Computed values

compound; system; method; remark; log10 of the uptake rate on TiN(100) over that on SiO2 (150 °C); log10 of the uptake rate on TiN(100) over that on SiO2 (250 °C); log10 of the uptake rate on TiN(100) over that on SiO2 (350 °C)
clean TiN(100) versus amorphous SiO2 with a surface OH density of 4.1 per nm²; "initial uptake of tricarbonyl(trimethylenemethane)ruthenium after the inhibitor butylphosphonic acid (100 Pa; a full layer wherever it stays), precursor at 10 Pa"; transition-state theory on optB88-vdW//r2SCAN+rVV10 (no better than guessing on published processes); "r2SCAN+rVV10 missed its lab check on sticking probabilities; first steps on ideal surfaces, not a film's selectivity; one patch of a glass that a learned potential made; the reference surface relaxed to a lower form; the slab has a lower form; this approach missed its lab check on selectivity; uptake on SiO2 may be too high; uptake on TiN(100) may be too low"; -95.4; -77.3; -65.0